Calculations on rhombohedral InCu$_3$O$_2$ (R$\bar{3}$m, No. 166) with PBEsol yield a lattice parameter a of 5.704 Å, a c-axis lattice parameter of 9.813 Å, a mass density of 6.080 g/cc, an average nearest-neighbor distance ⟨d$_{NN}$⟩ of 1.947 Å and a separation of the closest pair of atoms of 1.851 Å.
With LDA, we obtain for 3R-MoS2 (R3m) a calculated band gap of 0.70 eV.
Calculations on a neutral As interstitial in In3Ga3PAs5 (P3m1) (36-atom cell, from the pure elements) with PW91 (remark: doubtful: it includes the strain energy of another functional's geometry) yield a defect formation enthalpy ΔH$_f$ of 2.78 eV.
With HSEsol, we obtain for a hexagonal Zn$_3$SSe$_2$(10$\bar{1}$0) slab (P6$_3$mc, No. 186) (10.3 Å thick) a CBM depth below vacuum of 3.69 eV.
With r2SCAN, we obtain for an orthorhombic SiGe(100) slab (Iba2, No. 45) (6.8 Å thick hydrogen-passivated film) a CBM depth below vacuum of 3.58 eV.
Calculations on an ilmenite-type MgSnO$_3$(11$\bar{2}$0) slab (R$\bar{3}$, No. 148) (10.6 Å thick) with LDA (remark: doubtful: it includes the strain energy of another functional's geometry) yield a surface energy of 1.86 J m-2.
With HSE06@PBE, we obtain for a monoclinic BeZnSTe(010) slab (Cm, No. 8) (9.7 Å thick) a calculated band gap of 2.85 eV.
With PBE+D3(BJ), we obtain for In on the Sn site (site 3 of 3) in trigonal AuCu$_5$Sn$_6$ (P$\bar{3}$m1, No. 164) (x_In = 16.7%) an electronic density of states near the Fermi level (within about 0.4 eV) of 0.334 states/eV per atom.